Simulation summary

| crystal | symmetry | system | functional | remark | result |
|---|---|---|---|---|---|
| intermetallic Pd5AuIn4 | #123 | (100) biaxial strain, ε = +2% | PBEsol+DMFT | - | largest lasting moment of a d shell in the paramagnet 0.013 μB; largest instantaneous moment of a d shell 0.632 μB; mass enhancement of the quasiparticles 1.006 |
| ordered In0.875Al0.125As | #38 | - | PET-MAD-S 1.6 (machine-learned potential) | - | formation energy -0.40 eV per atom |
| VCr2GaO6 | R3 | - | CHGNet 0.3.0 (machine-learned potential) | not the ground state | lowest optical phonon at the zone centre (negative if imaginary) 147.0 cm⁻¹ |
| intermetallic AgCu3Zn4 | #123 | [001] axis strained uniaxially by -0.75% | DFT (PBEsol) | - | density of states within about 0.2 eV of the Fermi level 0.242 states/eV per atom |
| ordered Cd0.75Mg0.25S0.75Se0.25 | #123 | - | MS2 | doubtful: it includes the strain energy of another functional's geometry | formation energy -0.77 eV per atom |
| ZnGa2S4 (zinc gallium sulfide) | #164 | pressurized to 8 GPa | SOGGA11-X | - | calculated band gap 3.60 eV |
| titanium tin hafnium sulfide (Ti2SnHfS8) | #156 | - | rev-vdW-DF2 | - | volume 20.7 Å³ per atom |
| Al5N3As2 | #8 | - | DFT-LDA | doubtful: it includes the strain energy of another functional's geometry | formation energy -1.05 eV per atom |
| intermetallic LiHfRhSn | #216 | - | r2SCAN meta-GGA | - | elastic constant C44 98.67 GPa; Poisson's ratio (Hill average) 0.278; longitudinal speed of sound in a polycrystal 4.824 km/s; transverse speed of sound in a polycrystal 2.674 km/s; elastic Debye temperature 348.2 K |
| intermetallic Au5Cu3 | #107 | - | HSE03 | - | density of states within about 0.2 eV of the Fermi level 0.249 states/eV per atom |
| TlNO2 (thallous nitrite) | #152 | (0001) biaxial strain, ε = -1.2% | HSE06 hybrid DFT | - | calculated smallest direct gap 3.189 eV; energy relative to the unstrained cell 0.803 meV/atom; mean in-plane stress, positive in tension -0.418 GPa |
| In3As2Sb | P-3m1 | +2.4% uniaxial strain along [0001], other dimensions held | HSE06 hybrid DFT | - | density of states within about 0.2 eV of the Fermi level 0.357 states/eV per atom |